Calculated properties

| crystal | symmetry | method | L* | a* (CIELAB colour) | b* value | C* |
|---|---|---|---|---|---|---|
| ZrCuGeP | P4/nmm, #129 | DFT (r2SCAN) | 75 | -1 | 2 | 2 |
| Y2Rh3Zn intermetallic | P63/mmc, #194 | DFT (r2SCAN) | 80 | 1 | -1 | 1 |